Calculated properties

## Hf$_{3}$MoN$_{4}$ (space group Pm$\bar{3}$m, no. 221)
r2SCAN results
largest local moment: 1.04 μ_B
saturation magnetization: 0.21 T
absolute spin polarisation at the Fermi level: 21 %
energetic preference for ferromagnetism over the lowest-lying alternative ordering: 18 meV per magnetic atom

## Ti$_{4}$ON$_{3}$ (space group Pm$\bar{3}$m, no. 221)
r2SCAN results
modulus of rigidity: 177 GPa
Young's modulus: 440 GPa

## Mn$_{3}$Co$_{4}$Al (space group I4/mmm, no. 139)
r2SCAN+DMFT at 600 K with a fixed double counting results
magnetic-ion contribution to the states at the poorer edge of the DMFT gap (0 if there is no gap or a wide band sets it): 0.00 %

## NaMnIO$_{6}$ (space group P312, no. 149)
r2SCAN+U results
onset voltage of reduction relative to lithium: 3.69 V
Q$_{red}$ (first step, Li uptake): 143 mAh/g